We ran HSE06 hybrid DFT on GeCu3 (P63/mmc) and found that its density of states within about 0.2 eV of the Fermi level is 0.218 states/eV per atom.
We ran RPA@r2SCAN on HgPbF6 (R-3) (remark: doubtful: it includes the strain energy of another functional's geometry) and found that its formation energy is -1.75 eV/atom.
We ran B3LYP+SOC on Ag4TiTe2S2 (C2) and found that its calculated band gap is 2.23 eV.
When HfZr2MoN4 (Pmmm) is calculated with r2SCAN meta-GGA, the density is 9.263 g/cm³, the mean distance to the nearest neighbour is 2.214 Å, the lattice constant a is 3.183 Å, the lattice constant b is 4.529 Å, the lattice constant c is 6.379 Å and the mean distance from the Mo site to its 6 nearest neighbours is 2.294 Å.